DFT results

- V15P64S (C2): r2SCAN ρ 3.43 g cm⁻³, energy relative to competing phases 43 meV/atom, atomisation energy per atom 4.00 eV per atom
- Ta2W2O11 (R-3m): r2SCAN+rVV10 ρ 6.55 g cm⁻³, energy relative to competing phases 58 meV/atom, atomisation energy per atom 6.97 eV per atom